Computed values

Calculations on a surface Cu atom (bonded to 8 Cu, and to O of the adsorbate; 0.1 Å above the adsorbate-free surface's top heavy atom; one of 2 alike) beside intact adsorbed H2O2 on pristine Cu(100) (at a coverage of 0.99/nm²) with RPBE ΔSCF on r²SCAN+rVV10 geometries (remark: at best metastable, as a reacted form is lower) yield a Cu 2p3/2 binding energy (referenced to the Fermi level, calibrated to one measured line) of 932.40 eV and a XPS chemical shift of Cu 2p3/2 from the substrate component of -0.41 eV.